## SrCd2As2 (space group P-3m1), -0.8% uniaxial strain along [0001]
DFT-r2SCAN results
average lateral strain: 0.170 %

## SiSn (space group P-3m1), +2% uniaxial strain along [11-20]
DFT-HSE06 results
average lateral strain: -0.397 %

## magnesium ditantalate (space group #136), +1.5% axial strain in the [110] direction
DFT-HSE06 results
average lateral strain: -0.186 %

## TiPdGe (space group #189), +0.8% axial strain in the [0001] direction
DFT-r2SCAN results
average lateral strain: -0.297 %

## MgPbP2 (space group I-42d), +2.4% uniaxial strain along [001]
DFT-HSE06 results
average lateral strain: -0.867 %

## W2TiMoTe8 (space group #156), +1.6% axial strain in the [1-100] direction
r2SCAN+rVV10 results
average lateral strain: -0.353 %

## YPt2Sn (space group #194), -3% axial strain in the [1-100] direction
DFT-r2SCAN results
average lateral strain: 1.137 %

## L10 FeNi (space group P4/mmm), -1.2% uniaxial strain along [001]
DFT-PBEsol results
average lateral strain: 0.485 %

## Ga2Al3P5 (space group #160), +2.4% axial strain in the [11-20] direction
DFT-r2SCAN results
average lateral strain: -0.566 %

## Ca4RuO6 (space group #167), -1.6% axial strain in the [0001] direction
DFT-r2SCAN results
average lateral strain: 0.470 %

## TiPt8 (space group I4/mmm), -0.5% uniaxial strain along [001]
DFT-r2SCAN results
average lateral strain: 0.203 %

## W2Mo2S5Te3 (space group #156), -0.8% axial strain in the [11-20] direction
r2SCAN+D3(BJ) results
average lateral strain: 0.149 %

## TiW2Mo4Al (space group #160), +1% axial strain in the [0001] direction
DFT-r2SCAN results
average lateral strain: -0.308 %

## Co4PdCu (space group #174), +0.8% axial strain in the [11-20] direction
DFT-PBEsol results
average lateral strain: -0.259 %

## Y5C (space group #166), -1.2% axial strain in the [1-100] direction
DFT-r2SCAN results
average lateral strain: 0.297 %

## Sc4Co2NiZn (space group #166), +3% axial strain in the [1-100] direction
DFT-r2SCAN results
average lateral strain: -0.896 %

## Ti2Fe2Ir2SnAl (space group #115), -1% axial strain in the [110] direction
DFT-r2SCAN results
average lateral strain: 0.363 %

## Zr2Nb2Ta4SiGe3 (space group #107), +0.8% axial strain in the [001] direction
DFT-r2SCAN results
average lateral strain: -0.165 %

## Hf4SnS4Se6 (space group #156), +3% axial strain in the [1-100] direction
r2SCAN+rVV10 results
average lateral strain: -0.608 %

## VZrCN (space group #160), +1% axial strain in the [0001] direction
DFT-r2SCAN results
average lateral strain: -0.239 %

## Bi4As2Se3 (space group #164), -1.5% axial strain in the [1-100] direction
HSE06+D3 results
average lateral strain: 0.439 %

## RbUO3Cl (space group #11), +3% axial strain in the [100] direction
DFT-r2SCAN results
average lateral strain: -0.717 %

## In3AsSb2 (space group #164), -1.6% axial strain in the [0001] direction
DFT-r2SCAN results
average lateral strain: 0.589 %

## 1T-titanium(IV) telluride, -0.5% axial strain in the [11-20] direction
r2SCAN+D3(BJ) results
average lateral strain: 0.132 %

## tetragonal yttrium dicarbide, -1% axial strain in the [110] direction
DFT-r2SCAN results
average lateral strain: 0.144 %

## NbTe4 (space group P4/mcc), +1.5% uniaxial strain along [001]
DFT-r2SCAN results
average lateral strain: -0.275 %

## Sb2Se2Te (space group #166), +1% axial strain in the [0001] direction
HSE06+D3 results
average lateral strain: -0.120 %

## Cu2ZnGaTe4 (space group #82), +1% axial strain in the [100] direction
DFT-r2SCAN results
average lateral strain: -0.304 %

## chalcopyrite ZnSiAs2 (space group I-42d), +1.2% uniaxial strain along [001]
DFT-HSE06 results
average lateral strain: -0.377 %

## Ti4O5 (space group I4/m), +3% uniaxial strain along [001]
DFT-r2SCAN results
average lateral strain: -0.548 %

## ZrNbSi2Bi2 (space group P4mm), -1.2% uniaxial strain along [001]
DFT-r2SCAN results
average lateral strain: 0.338 %

## SrLa2Cu3Ag3 (space group #189), -0.8% axial strain in the [11-20] direction
DFT-r2SCAN results
average lateral strain: 0.353 %